Calculated properties

B₃MnRe₃Tc₃ (No. 186) | DFT-r2SCAN | modulus of rigidity (G) 157 GPa | elastic modulus (E) 403 GPa
LiN₄Ta₃ (No. 58) | DFT-r2SCAN | modulus of rigidity (G) 211 GPa | elastic modulus (E) 509 GPa